Simulation summary

| Crystal | Space group | Functional | Result |
|---|---|---|---|
| La₃NS₃ | #62 | HSE06 | magnetic moment 0.00 μB per atom |
| AlB2-type scandium diboride | - | isotropic Eliashberg theory in r²SCAN | superconducting temperature by isotropic Eliashberg theory 0.1 K |